Calculated properties

We ran LC-ωPBE-D3(BJ)/SMD//B3LYP-D4 on the aqueous reaction Si(NH2)3-NH2 + H3PO4 + H3O⁺ (Si–N cleavage, silicon nitride cluster model) (with 3 extra water molecules treated explicitly, 1 mol L⁻¹ preassembled etchant, via an associative pathway) (remark: this method missed its lab check; probably overstates the barrier, as another protonated group would leave first; ωB97M-V's Si-N barriers are far below those from measured etch rates) and found that its Gibbs energy barrier at 25 °C (largest rise from the reactants or any minimum reached first, even off the path) is 90.2 kJ/mol and its log10 of the Eyring rate per bond in s⁻¹ (25 °C, 1 mol/L of preassociated etchant) is -3.0.

When the etch step (*Si)3Si• + SF4(g) → (*Si)3SiF + SF3(g) (the dangling bond taking F from SF4) on Si(111), with one F on each top Si atom (1.15 nm² cell) is calculated with HSE06-D3(BJ)//r2SCAN+rVV10 (remark: this method missed its lab check on barriers; semilocal DFT tends to lower or remove radicals' barriers), the activation barrier (from the adsorbed state) is 0.26 eV, the transition-state energy (relative to the separated reactants) is -0.04 eV, the reverse barrier (from the adsorbed products) is 1.66 eV and the overall barrier (largest rise from any state to a later one, desorption included) is 0.26 eV.

We ran ωB97M-V//ωB97X-D3(BJ) on the gas-phase dissociation In(OiPr) → In + OiPr (remark: not checked against measurements) and found that its bond dissociation energy at 0 K is 3.44 eV.

We ran HSE06-D3(BJ)//r2SCAN+rVV10 with a ωB97M-V cluster correction on the etch step (*O)3Si(CF3) + H2O(g) → (*O)3Si(OH) + CHF3(g) (H2O replacing CF3) on (101) surface of α-cristobalite SiO2 with a single-silanol density of 4.9 nm⁻² (cell area 1.63 nm²) (remark: not checked against measurements) and found that its adsorption energy before reaction (negative if bound) is -0.54 eV, its reaction energy (from the separated reactants to the separated products) is -1.51 eV, its reaction energy (from the separated reactants to the adsorbed products, before desorption) is -1.78 eV and its desorption energy of the gaseous product is 0.28 eV.

We ran transition-state theory on PBEsol on a lone Ag ad-atom on Pd(111) (remark: the same calculation in r2SCAN+rVV10 missed its lab check on barriers; only a scale, as the barrier is under 3 kT) and found that its rate per path of hopping in the easiest direction (100 °C) is 8e+10 s⁻¹, its rate per path of hopping in the easiest direction (250 °C) is 1.8e+11 s⁻¹ and its rate per path of hopping in the easiest direction (400 °C) is 2.9e+11 s⁻¹.

We ran r²SCAN on the coherent twin boundary on (111) in C (Fd-3m) (under 3% tensile strain along the plane's normal, counting the work against that constant stress) (remark: not checked against measurements) and found that its fault energy is 34.1 mJ/m².

When the Si-Si bond-breaking attack of HF2⁻(aq) on the SiHF2-SiH3 cluster model of silicon (with 3 extra explicit water molecules and 1 M etchant, via an associative route) is calculated with ωB97M-V/SMD//B3LYP-D4 (remark: this method missed its lab check; the change with temperature is unreliable), the Gibbs energy barrier at 80 °C (largest rise from the reactants or any minimum reached first) is 64.7 kJ/mol and the log10 of the Eyring rate per bond in s⁻¹ (80 °C, 1 mol/L of etchant) is 3.3.

We ran LC-ωPBE-D3(BJ)/SMD//B3LYP-D4 on the aqueous cleavage of the Si-Si bond of SiH-Si under the dimer of a nine-atom cage cut from Si(100) and capped with H (a cluster model of silicon) by HF (3 further explicit waters, etchant at 1 mol/L, direct path with no adduct) (remark: this method missed its lab check; rough, as its top isn't a saddle) and found that its Gibbs energy barrier at 25 °C (largest rise from the reactants or any minimum reached first) is 134.9 kJ/mol and its log10 of the Eyring rate per bond in s⁻¹ (25 °C, 1 mol/L of etchant) is -10.8.

We ran HSE06//r2SCAN+rVV10 on the reaction HBr(g) → HBr(surface, split or whole) on HBr-dosed m-HfO2(-111), initially clean, at an uptake of 5.3 HBr nm⁻² (1.31 nm² supercell) (remark: not checked against measurements; a rebuilt layer, which a real surface needn't reach) and found that its mean reaction energy (from zero up to this coverage) is -1.33 eV and its mean reaction energy (from 3.1 per nm² up to this coverage) is -0.82 eV.

We ran ωB97M-V//ωB97X-D3(BJ) on the gas-phase dissociative ionization e⁻ + GeH2MeCl → GeH2Me⁺ + Cl + 2 e⁻ (remark: not checked against measurements) and found that its thermochemical threshold energy at 0 K is 11.49 eV.

We ran rev-vdW-DF2 on the reaction MoO2(CH3)Cl* → MoO2Cl* + CH3* on Mo(110) (remark: this method missed its lab check; the barrier may be too low, as DFT didn't follow the whole path) and found that its activation barrier from the adsorbed reactant is 0.33 eV.

We ran r²SCAN on an O atom (neighbours Zn at 2.01 Å (which has 4 O), Zn at 2.10 Å (4 O), In at 2.13 Å (4 O), In at 2.28 Å (6 O); 2.85 Å from the defect) at an O vacancy (charge 0; the missing O was bonded to 1 In, 1 Ga and 2 Zn; nearest metals Ga at 1.6 Å, Zn at 1.8 Å, In at 2.2 Å, Zn at 2.6 Å and Ga at 3.5 Å) in amorphous InGaZnO4 with a low mass density of 5.53 g cm⁻³ (remark: not checked against measurements; a learned potential made the glass; with the core hole its sign may differ) and found that its initial-state O 1s binding-energy shift (relative to its element's mean in the defect-free film) is 0.66 eV and its initial-state O 1s binding-energy shift (relative to the same atom without the defect) is 0.29 eV.